DFT results

- melt-quenched amorphous 54ZnO-30GeO₂-16SnO₂ (mol%): r2SCAN+rVV10 (remark: a learned potential made the glass; this method failed its lab check; its conductivities tend to be low) κ_AF(300 K) 0.730 W/mK, thermal diffusivity α at 300 K 0.289 mm²/s
- amorphous Si86N14 at 2.564 g/cm³: r2SCAN+rVV10 (remark: a learned potential made the glass; this method failed its lab check; its conductivities tend to be low) κ_AF(300 K) 0.797 W/mK, thermal diffusivity α at 300 K 0.433 mm²/s
- melt-quenched amorphous Si₉₀N₁₀ (2.432 g/cc): r2SCAN+rVV10 (remark: a learned potential made the glass; this method failed its lab check; its conductivities tend to be low) κ_AF(300 K) 0.757 W/mK, thermal diffusivity α at 300 K 0.429 mm²/s
- melt-quenched amorphous Si₃₆Ge₂₈Se₃₆: r2SCAN+rVV10 (remark: a learned potential made the glass; this method failed its lab check; its conductivities tend to be low) κ_AF(300 K) 0.236 W/mK, thermal diffusivity α at 300 K 0.159 mm²/s
- amorphous In70Ga30 oxide: r2SCAN+rVV10 (remark: a learned potential made the glass; this method failed its lab check; its conductivities tend to be low) κ_AF(300 K) 0.773 W/mK, thermal diffusivity α at 300 K 0.311 mm²/s
- melt-quenched amorphous 71.3SnO₂-14.9Ga₂O₃-13.8WO₃ (mol%): r2SCAN+rVV10 (remark: a learned potential made the glass; this method failed its lab check; its conductivities tend to be low) κ_AF(300 K) 0.710 W/mK, thermal diffusivity α at 300 K 0.300 mm²/s
- amorphous Si90Mg10 oxide: r2SCAN+rVV10 (remark: a learned potential made the glass; this method failed its lab check; its conductivities tend to be low) κ_AF(300 K) 0.985 W/mK, thermal diffusivity α at 300 K 0.561 mm²/s
- melt-quenched amorphous Al₀.₆₃Si₀.₃₇O₁.₄₂₁N₀.₁₇₆: r2SCAN+rVV10 (remark: a learned potential made the glass; this method failed its lab check; its conductivities tend to be low) κ_AF(300 K) 1.25 W/mK, thermal diffusivity α at 300 K 0.561 mm²/s
- melt-quenched amorphous 32.5In₂O₃-25.2WO₃-23.8SnO₂-18.5ZnO (mol%): r2SCAN+rVV10 (remark: a learned potential made the glass; this method failed its lab check; its conductivities tend to be low) κ_AF(300 K) 0.695 W/mK, thermal diffusivity α at 300 K 0.288 mm²/s
- amorphous Si at 2.378 g/cm³: r2SCAN+rVV10 (remark: a learned potential made the glass; this method failed its lab check; its conductivities tend to be low) κ_AF(300 K) 0.924 W/mK, thermal diffusivity α at 300 K 0.543 mm²/s
- melt-quenched amorphous 53.8Ga₂O₃-46.2GeO₂ (mol%): r2SCAN+rVV10 (remark: a learned potential made the glass; this method failed its lab check; its conductivities tend to be low) κ_AF(300 K) 0.785 W/mK, thermal diffusivity α at 300 K 0.321 mm²/s
- melt-quenched amorphous 47.1Al₂O₃-32.4SrO-10.3HfO₂-10.3SiO₂ (mol%): r2SCAN+rVV10 (remark: a learned potential made the glass; this method failed its lab check; its conductivities tend to be low) κ_AF(300 K) 0.877 W/mK, thermal diffusivity α at 300 K 0.402 mm²/s
- melt-quenched amorphous Hf₀.₅₁La₀.₂₉Sc₀.₂O₁.₂₉₈N₀.₃₀₅: r2SCAN+rVV10 (remark: a learned potential made the glass; this method failed its lab check; its conductivities tend to be low) κ_AF(300 K) 0.767 W/mK, thermal diffusivity α at 300 K 0.327 mm²/s
- melt-quenched amorphous AlO₀.₇₀₄N₀.₅₃₁: r2SCAN+rVV10 (remark: a learned potential made the glass; this method failed its lab check; its conductivities tend to be low) κ_AF(300 K) 1.60 W/mK, thermal diffusivity α at 300 K 0.669 mm²/s
- melt-quenched amorphous Ge₄₇Te₅₃: r2SCAN+rVV10 (remark: a learned potential made the glass; this method failed its lab check; its conductivities tend to be low) κ_AF(300 K) 0.167 W/mK, thermal diffusivity α at 300 K 0.128 mm²/s
- melt-quenched amorphous 75.8HfO₂-9.9Al₂O₃-14.3TiO₂ (mol%): r2SCAN+rVV10 (remark: a learned potential made the glass; this method failed its lab check; its conductivities tend to be low) κ_AF(300 K) 0.859 W/mK, thermal diffusivity α at 300 K 0.333 mm²/s
- amorphous Ge13Se65Te22: r2SCAN+rVV10 (remark: a learned potential made the glass; this method failed its lab check; its conductivities tend to be low) κ_AF(300 K) 0.122 W/mK, thermal diffusivity α at 300 K 0.0992 mm²/s
- melt-quenched amorphous 72SiO₂-28BaO (mol%): r2SCAN+rVV10 (remark: a learned potential made the glass; this method failed its lab check; its conductivities tend to be low) κ_AF(300 K) 0.617 W/mK, thermal diffusivity α at 300 K 0.347 mm²/s
- amorphous Ta64Hf36 oxide: r2SCAN+rVV10 (remark: a learned potential made the glass; this method failed its lab check; its conductivities tend to be low) κ_AF(300 K) 0.668 W/mK, thermal diffusivity α at 300 K 0.301 mm²/s
- melt-quenched amorphous 45SnO₂-23ZnO-21GeO₂-11SiO₂ (mol%): r2SCAN+rVV10 (remark: a learned potential made the glass; this method failed its lab check; its conductivities tend to be low) κ_AF(300 K) 0.673 W/mK, thermal diffusivity α at 300 K 0.288 mm²/s
- melt-quenched amorphous 77Ta₂O₅-23TeO₂ (mol%): r2SCAN+rVV10 (remark: a learned potential made the glass; this method failed its lab check; its conductivities tend to be low) κ_AF(300 K) 0.620 W/mK, thermal diffusivity α at 300 K 0.295 mm²/s
- melt-quenched amorphous 83HfO₂-17Ta₂O₅ (mol%): r2SCAN+rVV10 (remark: a learned potential made the glass; this method failed its lab check; its conductivities tend to be low) κ_AF(300 K) 0.829 W/mK, thermal diffusivity α at 300 K 0.331 mm²/s
- melt-quenched amorphous Ge₁₁Te₇₁Se₁₈: r2SCAN+rVV10 (remark: a learned potential made the glass; this method failed its lab check; its conductivities tend to be low) κ_AF(300 K) 0.128 W/mK, thermal diffusivity α at 300 K 0.111 mm²/s
- amorphous Al50Ge50 oxide: r2SCAN+rVV10 (remark: a learned potential made the glass; this method failed its lab check; its conductivities tend to be low) κ_AF(300 K) 0.892 W/mK, thermal diffusivity α at 300 K 0.390 mm²/s
- melt-quenched amorphous 55In₂O₃-45Ga₂O₃ (mol%): r2SCAN+rVV10 (remark: a learned potential made the glass; this method failed its lab check; its conductivities tend to be low) κ_AF(300 K) 0.824 W/mK, thermal diffusivity α at 300 K 0.321 mm²/s
- melt-quenched amorphous Si₄₉N₁₁H₄₀ (1.806 g/cc): r2SCAN+rVV10 (remark: a learned potential made the glass; this method failed its lab check; its conductivities tend to be low) κ_AF(300 K) 0.426 W/mK, thermal diffusivity α at 300 K 0.260 mm²/s
- melt-quenched amorphous Hf₀.₅₂Si₀.₄₈O₀.₈N₀.₈: r2SCAN+rVV10 (remark: a learned potential made the glass; this method failed its lab check; its conductivities tend to be low) κ_AF(300 K) 0.723 W/mK, thermal diffusivity α at 300 K 0.318 mm²/s
- amorphous Hf31Zr29La21Nb19 oxide: r2SCAN+rVV10 (remark: a learned potential made the glass; this method failed its lab check; its conductivities tend to be low) κ_AF(300 K) 0.817 W/mK, thermal diffusivity α at 300 K 0.347 mm²/s
- melt-quenched amorphous 57.5Nb₂O₅-42.5GeO₂ (mol%): r2SCAN+rVV10 (remark: a learned potential made the glass; this method failed its lab check; its conductivities tend to be low) κ_AF(300 K) 0.648 W/mK, thermal diffusivity α at 300 K 0.340 mm²/s
- amorphous Ge37As26Ga6S31: r2SCAN+rVV10 (remark: a learned potential made the glass; this method failed its lab check; its conductivities tend to be low) κ_AF(300 K) 0.251 W/mK, thermal diffusivity α at 300 K 0.157 mm²/s
- melt-quenched amorphous Si₀.₅Al₀.₃₂Hf₀.₁₈O₀.₇₃₆N₀.₇₃₆: r2SCAN+rVV10 (remark: a learned potential made the glass; this method failed its lab check; its conductivities tend to be low) κ_AF(300 K) 0.919 W/mK, thermal diffusivity α at 300 K 0.427 mm²/s
- amorphous Sb37Ge30Se33: r2SCAN+rVV10 (remark: a learned potential made the glass; this method failed its lab check; its conductivities tend to be low) κ_AF(300 K) 0.168 W/mK, thermal diffusivity α at 300 K 0.122 mm²/s